First-principles data

(11-20) KBaSb surface in P63/mmc, no. 194, film thickness 8.9 Å by HSE → ionization energy 3.00 eV
MgHg2SeTe2 in Cm, (010) surface, 4.5 Å film by MS0 → ionization energy 5.53 eV
(0 0 1) MgY2F8 surface in C2/m, no. 12, film thickness 8.6 Å by r²SCAN → ionization energy 8.27 eV
(1 0 0) TlAuI6 surface in C2/m, no. 12, film thickness 21.6 Å by HSE → ionization energy 6.27 eV
MgZn2S3 in I-4m2, (100) surface, 5.8 Å film by r2SCAN+D4 → ionization energy 6.21 eV
InAl3Sb4 in Cm, (010) surface, 11.1 Å film by TASK → ionization energy 5.03 eV
low cristobalite (SiO2), (0 0 1)-oriented surface, film thickness 10.6 Å by SCAN+rVV10 → ionization energy 8.36 eV [experiment: SiO2 (amorphous): ionisation energy 9.4 eV]
(0 0 1) InP surface in P42/mnm, no. 136, film thickness 14.6 Å by HISS → ionization energy 5.77 eV [experiment: InP (F-43m): ionisation energy 5.7 eV (photoemission threshold)]
Nb2Mo3S7Se3, neutral missing S atom (V_S) (site 6 of 7) in a sheet, 30 atoms/cell by HSE (remark: doubtful) → ionization energy 6.26 eV
(11-20) BaVF6 surface in R-3m, no. 166, film thickness 11.1 Å by r²SCAN → ionization energy 6.26 eV
(11-20) delafossite ScCuO2 surface in R-3m, no. 166, film thickness 4.8 Å by GGA-PBEsol → ionization energy 4.07 eV
ScSe2, (001)-oriented film, ~10 Å thick by LDA → ionization energy 5.35 eV
(0 1 0) ordered Cd0.2Zn0.8S surface in Imm2, no. 44, film thickness 9.6 Å by HISS → ionization energy 7.00 eV
(0 1 0) Cs2PdSb2 surface in Cmcm, no. 63, film thickness 22.6 Å by r²SCAN → ionization energy 2.37 eV
Cr3C2 in R-3c, (0001) surface, 6.8 Å film by r²SCAN → ionization energy 5.91 eV
(0 0 1) Li2O surface in Pnma, no. 62, film thickness 5.8 Å by rev-vdW-DF2 → ionization energy 3.85 eV
(1 0 0) GaAl2AsSb2 surface in I-4m2, no. 119, film thickness 8.5 Å by GGA-PBEsol → ionization energy 4.78 eV
(0 1 0) PbS surface in P21/m, no. 11, film thickness 4.0 Å by GGA-PBEsol → ionization energy 4.78 eV [experiment: PbS (Fm-3m): ionisation energy 5 eV (photoemission threshold)]
(11-20) BeCd3S2Te2 surface in R3m, no. 160, film thickness 8.4 Å by HSE → ionization energy 6.08 eV
GaSe in C2/m, sheet, 2 layers by HSE06+D3(BJ) → ionization energy 5.97 eV [experiment: GaSe (phase not stated): ionisation energy 5.4 eV]
CdBr2, freestanding sheet by HSE → ionization energy 8.11 eV
MgHg4STe4 in Imm2, (010) surface, 9.1 Å film by GGA-PBEsol → ionization energy 4.96 eV
(1 1 0) chalcopyrite CuGaTe2 surface in I-42d, no. 122, film thickness 6.4 Å by GGA-PBEsol → ionization energy 4.95 eV
(0 1 0) MgBeSe2 surface in Cm, no. 8, film thickness 9.6 Å by r²SCAN → ionization energy 6.22 eV